{"compound": "YMnInTe₃", "space_group": "Pnma", "method": "r²SCAN+rVV10", "energy above the convex hull [meV/atom]": 31, "cohesive energy (E_coh) [eV per atom]": 3.93, "mass density [g/cc]": 5.65, "DFT+SOC formation energy [eV per atom]": -0.924}